Calculated properties

With PBEsol on HSE06 geometries, we obtain for a defect pair of Zr on the Al site and Ge on the Al site in corundum (Al₂O₃) (charge +1, spin 1/2, about C3 symmetry, nucleus: Al with 6 O at 1.82 to 2.06 Å, 2.92 Å from the atom with the most spin, mean of 3 alike) (remark: this charge is never the stable one) a ²⁷Al quadrupolar coupling constant of -3.68 MHz and a net unpaired spin inside the atomic Voronoi polyhedron of 0.000 electrons.
With r2SCAN-D4//rev-vdW-DF2, we obtain for the sublimation 1/2 Ga2(C5H4N)2(Me)4(s) → GaC7H10N(g) (C5H4N has SMILES [c-]1ccccn1) (molecular crystal in C2/c with Z = 4 in the primitive cell, ordered approximant of a disordered structure) (remark: the same calculation in rev-vdW-DF2 missed its lab check on differences between like compounds) a ΔE_sub (static, no vibrations) of 172.4 kJ mol⁻¹ and an enthalpy of sublimation at 298 K of 164.3 kJ mol⁻¹.
Calculations on a V_O–2H complex near the Al₂O₃/GaN(0001) interface (4.8 Å deep in a-Al₂O₃ on Ga-face GaN (0001), interface 1) with DFT-r2SCAN (remark: one site in one model; a lower state of another sort isn't counted; a lower structure may be missing; the passivant doesn't stay bonded at the defect; a nearby site is lower; includes a wider rearrangement of the stack; not checked against measurements) yield a binding energy (positive if bound) relative to 2 separate atoms of interstitial H 5.1 Å into the amorphous Al2O3 (Fermi level at the VBM of GaN) of -2.51 eV.
Calculations on the reaction Si-O + H2S → Si-SH + H-O of one molecule with one Si-O bond in hydrogen-free a-SiOC containing 9 at.% carbon (Si₄₂C₁₀O₆₄ cell) (product state for one representative 1.67 Å bond, attacked Si coordinated to 3 O and 1 C, leaving O coordinated to 2 Si at 131° to that bond) with r2SCAN+rVV10 (remark: the glass is a bond-switching model) yield a q_Bader(attacked Si) of 3.01 e, a Bader charge on the leaving O atom of -1.46 e, a net Bader charge on the reacting molecule's S of -0.67 e and a QTAIM charge of the transferred H atom of 0.64 e.
Calculations on an O vacancy near the SiO₂/4H-SiC(11̄00) interface (layer: amorphous SiO₂, distance from interface 1: 0.4 Å, bonded atoms: 2 Si) with DFT-r2SCAN (remark: one site in one model; one charge is only metastable; its rebonding leaves an atom further out short of a bond; involves a charge that breaks a bond of the interface's own; the same calculation in HSE06 missed its lab check) yield an ε(-1/-2) − E_VBM, 4H-SiC of 2.84 eV.
Calculations on the reaction O-GaCl2* + H2O → O-GaCl(OH)* + HCl (co-reactant's ligand exchange; following O-H* + GaCl3 → O-GaCl2* + HCl; the grafted Ga is bonded to one O and one OH of the surface) on hydroxylated rutile-SnO₂(110) carrying 4.7 terminal OH nm⁻² and 4.7 bridging OH nm⁻² (surface cell area 1.29 nm²) with transition-state theory on RPBE//r2SCAN+rVV10 (remark: r2SCAN+rVV10 missed its lab check on barriers; sensitive to the slab's thickness) yield a log10(rate/s⁻¹) per free site from the gas at 1 Torr, 100 °C of -5.6, a log10(rate/s⁻¹) per free site from the gas at 1 Torr, 200 °C of -4.0, a log10(rate/s⁻¹) per free site from the gas at 1 Torr, 300 °C of -2.9, a log10(rate/s⁻¹) per free site from the gas at 1 Torr, 400 °C of -2.1, a log10 k_ads→TS (k in s⁻¹) at 100 °C of 1.5 and a log10 k_ads→TS (k in s⁻¹) at 200 °C of 3.9.
Calculations on the gas-phase abstraction MoH2(EtCp)2 + OH → MoH2(cyclo[C(CH2CH2)CHCHCHCH])(EtCp) + H2O with ωB97M-V//ωB97X-D3(BJ) yield an Eckart κ(T) for the highest transition state at T = 100 °C of 1.3, an Eckart κ(T) for the highest transition state at T = 200 °C of 1.2, an Eckart κ(T) for the highest transition state at T = 300 °C of 1.1 and an Eckart κ(T) for the highest transition state at T = 400 °C of 1.1.
Calculations on a surface Co atom (bonded to 9 Co, and to Al of the adsorbate; 0.1 Å above the adsorbate-free surface's top heavy atom; one of 2 alike) beside intact adsorbed AlEt3 on clean Co(0001) (surface coverage 1.19 nm⁻²) with RPBE ΔSCF on r2SCAN+rVV10 geometries (remark: its lab check passed, but had no case like this; partly dissociated, with a bond stretched by over 18%; at best metastable, as a reacted form is lower; about the mean of a spin-split line) yield a Co 2p3/2 binding energy shift relative to the substrate peak of -0.13 eV.
Calculations on the aqueous cleavage of the Si-O bond of Si(OH)3-OH by water (helped by F⁻) (explicit solvation by 3 further H2O, 1 mol dm⁻³ etchant, by an associative mechanism) with ωB97M-V/C-PCM//B3LYP-D4 (remark: this method missed its lab check; the change with temperature is unreliable) yield a log10 of the Eyring rate constant per bond (s⁻¹) at 80 °C and 1 M etchant of -0.9.
With r2SCAN with semicore states, we obtain for a Zn atom (bonded to 4 O at 1.91 to 2.22 Å) in amorphous Ga-Zn oxide (Ga:Zn = 1:1) (defect-free, quenched sample 8) (remark: such values missed their lab check; a learned potential made the glass) a C_Q (e²qQ/h) of ⁶⁷Zn of 27.3 MHz.
With r2SCAN+rVV10, we obtain for Sc,H-codoped monoclinic HfO₂ (P21/c) with Sc on 3.12% of cation sites and H on 1.56% of anion sites (zero external stress, random alloy modelled by one Hf₃₁ScO₆₃H SQS) (remark: not checked against measurements) an energy relative to the polar o-phase (Pca2_1) of -46.4 meV per formula unit.
Calculations on the aqueous cleavage of the Si-N bond of Si(OH)3-NHSi(NH2)3 (a cluster model of silicon nitride) by F⁻ (3 further explicit waters, etchant at 1 mol/L, an alternative to the lowest path found, associative path) with ωB97M-V/SMD//B3LYP-D4 (remark: this method missed its lab check; ωB97M-V's Si-N barriers are far below those from measured etch rates) yield a Δ‡G at 25 °C (greatest increase from the reactants or any preceding local minimum) of 73.2 kJ mol⁻¹.
With DFT-r2SCAN, we obtain for an O atom (bonded to 3 Ga; 2.87 Å from the defect) at interstitial H (charge -1; as a hydroxyl; nearest metals Ga at 2.5 Å, In at 2.5 Å, In at 2.7 Å, In at 2.7 Å and In at 2.8 Å) in indium gallium oxide (amorphous, 1 In per 1 Ga) (remark: not checked against measurements; a learned potential made the glass; it may ionize in a larger cell; metals trap two of the electrons, and in HSE06 such forms are almost never as stable as charge +1; includes a lasting rearrangement of the glass; without the cell's charged background, about 0.2 eV higher per unit of positive charge; with the core hole its sign may differ) a ΔEB(O 1s, initial state) with respect to the pristine-film O average of 0.33 eV and an initial-state ΔBE(O 1s) vs. the same atom without the defect of 0.21 eV.
With DD-PBE0 on HSE06 geometries, we obtain for a defect pair of a missing O atom and Mg on the Hf site in HfZrO₄ (No. 7) (polar orthorhombic phase, Hf and Zr in alternate (001) planes, charge -1, spin 1/2, on the O site with 2 Hf and 1 Zr at a mean 2.11 Å, about C1 symmetry, nucleus: O with 2 Hf at 2.09 to 2.33 Å and 2 Zr at 2.16 to 2.23 Å, 2.23 Å from the atom with the most spin) a ¹⁷O isotropic hyperfine coupling constant of -13.4 MHz, a ¹⁷O dipolar hyperfine coupling T (A∥ = a_iso + 2T) of -4.28 MHz, an oxygen-17 quadrupole coupling constant (QCC) of -1.06 MHz and a net unpaired spin inside the atomic Voronoi polyhedron of 0.071 electrons.
Calculations on a defect pair of Mg on the Si site and Ga on the Si site in 4H-SiC (No. 186) (4H polytype, charge -1, spin 1, on the hexagonal site of Si and the quasi-cubic site of Si, about C1 symmetry, nucleus: Si with 4 C at 1.85 to 1.89 Å, 3.76 Å from the atom with the most spin) with DD-PBE0 on HSE06 geometries (remark: the ground state is unsure; the isotropic part lacks core polarization) yield a ²⁹Si isotropic hyperfine coupling constant of 12.9 MHz and a ²⁹Si anisotropic hyperfine parameter b (with A∥ = a + 2b) of 0.27 MHz.
With DFT-PBEsol, we obtain for the band of the antisymmetric Si-N stretch of N bonded to Hf and two Si (one mode per cell) at the reacting site after the step N-HfCl(NH2)2* + NH3 → N-Hf(NH2)3* + HCl (earlier: HfCl4 binds at N-H and loses Cl as HCl, then NH3 replaces the grafted group's Cl with NH2, releasing HCl (twice)) on β-Si₃N₄(0001) (NH₂: 6.0 nm⁻², NH: 6.0 nm⁻²) (1.5 nm² supercell) (remark: not checked against measurements; the product may have lower forms) an infrared intensity I⊥ (per cell, field perpendicular to the surface plane) of 50 km/mol.
With PBEsol on rescaled r2SCAN geometries, we obtain for a free-standing 2.9 nm thick (100) film of TaC (Fm-3m) (13 atomic layers, 300 K, current along [001]) (remark: not checked against measurements) a Sharvin conductance per unit width of 34.0 G₀/nm, a ballistic conductance per unit cross-sectional area of 0.913 ×10¹⁵ S/m², a per-area ballistic conductance ratio (G/A)/(G/A)_bulk of 0.961 and a CRTA conductivity divided by the bulk value at identical τ of 0.874.
Calculations on layered hexagonal (held flat) AlN with Mg on 25% of the cation sites and Zr on 25% of the cation sites, with the dopants filling adjacent basal planes in turn (stress-free, Al24Mg12Zr12N48 cell) with r2SCAN+rVV10 yield an effective coordination of Mg atoms of 4.4, a mean bond length around Mg of 2.091 Å, an effective coordination of Zr atoms of 4.7, a mean bond length around Zr of 2.090 Å, an effective coordination of Al atoms of 4.6 and a mean bond length around Al of 2.001 Å.
With LAK on r2SCAN geometries, we obtain for an O atom (bonded to 2 In and 1 Zn; 2.61 Å from the defect) at an O vacancy with one H 3.8 Å away (charge -1; as H on metal; the missing O was bonded to 3 In and 1 Zn; the metals nearest to the vacant site are Zn at 1.8 Å, In at 1.8 Å, In at 2.2 Å, Zn at 2.9 Å and In at 3.2 Å) in indium zinc oxide (amorphous, 2 In per 1 Zn) (remark: such values missed their lab check; a learned potential made the glass; it may ionize in a larger cell; metals trap two of the electrons, and in HSE06 such forms are almost never as stable as charge +1) a ¹⁷O C_Q of 3.36 MHz.
With DFT-r2SCAN, we obtain for interstitial H in amorphous In2O3 (in cells of 150 atoms) (mean across samples) (remark: a learned potential made the glass; not checked against measurements; the RPA puts such levels lower in energy; some of its traps are shallow in r2SCAN, and may ionise in a larger cell) a (+1/-1) charge transition level below the conduction band minimum, between the most stable site of each charge state of -1.33 eV.
Calculations on the surface reaction HCOOH* → COOH* + H* on the (110) face of molybdenum with 1.1 preadsorbed C6H5CH3 per nm² (1.75 nm² surface supercell) with optB88-vdW//rev-vdW-DF2 (remark: the same calculation in rev-vdW-DF2 missed its lab check on clean surfaces' barriers; the barrier may be too high, as the path starts above the reactants' lowest state; the clean surface's cell may differ in width) yield a ΔEa,app (covered − clean), with gas-phase reference states of -0.05 eV.
With RPBE//r2SCAN+rVV10, we obtain for the reaction HBr(g) → HBr(surface, split or whole) on Si(111)-(2×2) with adatoms and rest atoms, originally bare, with an adsorbed HBr density of 3.9 nm⁻² (surface unit cell of 1.53 nm²) (remark: r2SCAN+rVV10 missed its lab check on metals; a rebuilt layer, which a real surface needn't reach) an integral reaction energy at this coverage, averaged from zero coverage of -2.16 eV and a ΔEr averaged over the coverage interval starting at 2.0 nm⁻² and ending at this coverage of -1.81 eV.
Calculations on an O atom (neighbours Ga at 1.91 Å (which has 5 O), Zn at 1.92 Å (5 O), Ga at 2.07 Å (5 O), Zn at 2.13 Å (5 O); 3.68 Å from the defect) at an O vacancy (charge 0; the missing O was bonded to 3 Ga; nearest metals Ga at 1.6 Å, Ga at 1.7 Å, Ga at 2.1 Å, Zn at 2.8 Å and Ga at 3.0 Å) in gallium zinc oxide (amorphous, 5 Ga per 1 Zn) (1 eV line broadening, absolute energy scale set by the measured peak of ZnO) with r2SCAN with half a core hole (remark: such values missed their lab check; a learned potential made the glass) yield an O K-edge absorption onset at a cross section of 0.25 Mb of 531.78 eV, an O K-edge absorption centroid position in the 528–548 eV window of 539.52 eV, a position of the 1st of 2 absorption peaks at the O K edge of 536.0 eV and a photon energy of O K-edge absorption peak 2 of 2 of 541.7 eV.
Calculations on an O atom (bonded to 1 In, 1 Ga and 1 Zn; 3.27 Å from the defect) at interstitial H (charge -1; as a hydroxyl; nearest metals In at 2.7 Å, In at 2.7 Å, In at 2.7 Å, In at 2.8 Å and Ga at 3.1 Å) in amorphous In-Ga-Zn oxide (In:Ga:Zn = 3:1:1) with HSE06 on r2SCAN geometries (remark: such values missed their lab check; a learned potential made the glass; metals trap two of the electrons, and in HSE06 such forms are almost never as stable as charge +1; includes a lasting rearrangement of the glass) yield a ¹⁷O C_Q of 5.38 MHz.
Calculations on the conversion of H₂O₂ and SiF₂(OH)(CH₂SiH₃) to H₂O and SiF₂(OH)(OCH₂SiH₃) in an aqueous medium (solutes in molecular (undissociated) form, 1 M in pure water, implicit solvation only) with ωB97M-V/C-PCM//B3LYP-D4 (remark: checked against only a few measurements) yield a ΔG of reaction (25 °C) of -298.4 kJ mol⁻¹.
With r2SCAN+rVV10, we obtain for a w-Al₀.₆₇Sc₀.₃₃N(0001) capacitor (Pt(111) electrodes, shorted, V = 0) (8 cation planes thick, ordered alloy with zigzag chains of the rarer cation, fcc Pt strained to fit the film, abrupt single-domain model, with Al in place of the metal of the electrode's first plane at its top interface, polarized toward the top interface, planes counted from the interface that the polarization points away from) (remark: not checked against measurements; an electrode reconstructed) an average cation charge from Bader analysis in cation layer 7 of 2.23 e and an average cation charge from Bader analysis in cation layer 8 of 2.07 e.
With HSE06//r2SCAN+rVV10, we obtain for the removal of one surface atom as LaF3(g) on surface-hydroxylated hexagonal La₂O₃(0001) with a rearranged, OH-bearing structure, after adsorption of 6.7 × 10¹⁴ HF molecules/cm² (surface unit cell of 1.20 nm²) (remark: not checked against measurements; a rebuilt layer, which a real surface needn't reach; an upper bound) an energy cost of removal at the easiest site found, with any ligands abstracted from the surface of 4.09 eV.
Calculations on the etch step *TiF2 + HCl(g) → *TiF2-Cl + H (on 1 O) (HCl splitting its H-Cl bond) on fluorinated anatase TiO₂(101) carrying 5.2 on-top (terminal) and 5.2 bridging F per square nanometre (1.16 nm² supercell) with transition-state theory on rev-vdW-DF2//r2SCAN+rVV10 (remark: not checked against measurements) yield a log10(r/s⁻¹) for barrier crossing per vacant site from the gas at 1 Torr and 25 °C of -17.3, a log10(r/s⁻¹) for barrier crossing per vacant site from the gas at 1 Torr and 250 °C of -8.9, a log10(r/s⁻¹) for barrier crossing per vacant site from the gas at 1 Torr and 600 °C of -4.3, a log10 of the elementary-step rate constant in s⁻¹ from the adsorbed state at T = 25 °C of -10.9 and a log10 of the elementary-step rate constant in s⁻¹ from the adsorbed state at T = 250 °C of -1.8.
With DFT-r2SCAN, we obtain for an In atom (bonded to 5 O; to 6 O without the defect; 2.30 Å from the defect) at an O vacancy holding one H (charge -1; as H on metal; the missing O was bonded to 2 In and 1 Ga; nearest metals Ga at 1.9 Å, In at 2.3 Å, In at 2.3 Å, In at 3.3 Å and In at 3.5 Å) in In-Ga-Zn oxide (amorphous, 3:2:1 metal atomic ratio) (remark: not checked against measurements; a learned potential made the glass; it may ionize in a larger cell; metals trap two of the electrons, and in HSE06 such forms are almost never as stable as charge +1; without the cell's charged background, about 0.2 eV higher per unit of positive charge; with the core hole its sign may differ) a ΔEB(In 1s, initial state) with respect to the pristine-film In average of 0.04 eV and an initial-state ΔBE(In 1s) vs. the same atom without the defect of -0.05 eV.
Calculations on Mn on the Al site in InAlP₂ (No. 115) with DFT-HSE06 (remark: this method missed its lab check on levels) yield a ZPL energy for electron capture by the 0 charge state of 1.95 eV, a reorganization energy for electron capture by the q = 0 defect of 0.21 eV, a mean phonon energy of the q → q − 1 electron-capture transition with q = 0 of 33 meV, a HR factor S, lower limit (e⁻ capture, charge state 0) of 6.5, a classical electron capture barrier ΔEb (initial charge 0) of 3.50 eV and a PL band maximum ħω_max for radiative capture of a CBM electron in charge state 0 of 1.73 eV.
With DFT-r2SCAN, we obtain for AlN (P63mc) with Si on 6.25% of the Al sites (3.0×10²¹ cm⁻³) (periodic array of neutral dopants, at the undoped r2SCAN lattice, site symmetry 3m, no spin-orbit coupling) (remark: not checked against measurements; another form is close in energy, and other methods may prefer it; its carriers are neither clearly free nor bound) a change in VBM energy due to doping, with the host atom cores as reference of -0.064 eV, a spectral weight PKm(k) of the valence band edge state of 95 % and a silicon character of the valence band edge of 0.8 %.
With r2SCAN ΔSCF on r2SCAN+rVV10 geometries, we obtain for a Ti atom (bonded to 4 O, and to Ir of the surface) of intact adsorbed Ti(OMe)4 on clean Ir(111) (surface coverage 0.98 nm⁻²) (remark: not checked against measurements; less sure for a transition metal in a compound) a core-level Ti 2p3/2 binding-energy shift (relative to Ti bonded to 4 O in gaseous Ti(OMe)4, after adding the adsorbate-free surface's work function) of -1.58 eV, an initial-state part of the Ti 2p3/2 shift (relative to Ti bonded to 4 O in gaseous Ti(OMe)4, after adding the adsorbate-free surface's work function) of 1.60 eV and a final-state (screening) part of the Ti 2p3/2 shift (relative to Ti bonded to 4 O in gaseous Ti(OMe)4, after adding the adsorbate-free surface's work function) of -3.18 eV.